Calculated properties

Q: What does r2SCAN give for the Rh_Cu–F_Cu defect pair in Cu (Fm-3m) (108-atom host supercell) (remark: this method missed its lab check on indium's pairs in Cu and Ag)?
A: The E<sub>bind</sub> for the most energetically favourable geometry found (positive if bound) is 0.021 eV.

Task: estimate the RPBE on rescaled r2SCAN geometries result for the substitutional-interstitial Mn-C pair (Mn on the Mo site) in Mo (Im-3m) (108-site supercell, pair separation 2.13 Å, 4 common host neighbors, C coordinated by 5 Mo) (remark: not checked against measurements; the functionals find different magnetic states; the interaction reaches far, so further shells and periodic images may matter).
Answer: E<sub>b</sub> (positive if bound) 0.057 eV

Task: estimate the PBEsol on rescaled r2SCAN geometries result for interstitial C paired with interstitial N in Ru (P6<sub>3</sub>/mmc) (pair at 2.68 Å in a cell of 96 lattice sites, bridged by 2 host atoms, 6 Ru in the first shell of C, 6 in that of N) (remark: not checked against measurements).
Answer: E<sub>b</sub> (positive if bound) -0.358 eV